Computed values

orthorhombic BaSrCoNiO5 (#47), at 2 GPa | PBE+U (remark: doubtful: the run may have ended in a false, metastable or unconverged electronic or spin state) | net magnetic moment μ 0.55 μ_B/atom
rhombohedral KTiSe2 (#160), -4.5% equibiaxial strain in (0001) | AM05 | net magnetic moment μ 0.00 μ_B/atom
tetragonal Ce2AuO4 (#139) | PBEsol | net magnetic moment μ 0.24 μ_B/atom
tetragonal Pb2SnRuO6 (#123) | PBEsol (remark: doubtful) | net magnetic moment μ 0.12 μ_B/atom